Calculated properties

r2SCAN+rVV10 run on Pm-3m TiIr3(111) on P-31m PbSb2O6(11-20) (remark: this method failed a lab check: work of separation) finished: work of separation = 2.66 J/m²
r2SCAN+rVV10 run on P63mc AlN(10-10) on Fm-3m MgO(100), fit 2 finished: work of separation = 1.37 J/m², shortest distance across = 1.87 Å, interface dipole = 1.88 eV